First-principles data

| crystal | system | method | remark | computed band gap E$_{g}$ [eV] |
|---|---|---|---|---|
| 5-layer stack of WSe2 in AbA CaC AbA BaB AbA stacking | registry given bottom first, anions in caps | rev-vdW-DF2 | not checked against measurements | 1.04 |
| 1L-InSe on polar 1L α-In$_{2}$Se$_{3}$ | 1×1 InSe overlayer on the sixfold side of a 1×1 polar layer strained to match it, polarization directed away from the overlayer | rev-vdW-DF2 with spin-orbit coupling | not checked against measurements | 0.46 |